Computed values

At the r2SCAN level, a Zn atom (bonded to 4 O; 2.93 Å from the defect) at an O vacancy (charge +2; the missing O was bonded to 2 In and 2 Zn; nearest metals In at 2.0 Å, In at 2.2 Å, Zn at 2.6 Å, Zn at 2.9 Å and Zn at 3.1 Å) in In-Ga-Zn oxide (amorphous, 3:1:1 metal atomic ratio) (remark: such values missed their lab check; a learned potential made the glass; includes a lasting rearrangement of the glass) shows a C_Q(⁶⁷Zn) of -29.4 MHz and a ηQ of 0.48.
At the LAK on r2SCAN geometries level, a Zn atom (bonded to 4 O at 1.92 to 2.03 Å) in In-Ga-Zn oxide (amorphous, 1:2:1 metal atomic ratio) (defect-free, melt-quenched sample 8) (remark: such values missed their lab check; a learned potential made the glass; the sign means little, as η is near 1) shows a C_Q(⁶⁷Zn) of -17.3 MHz.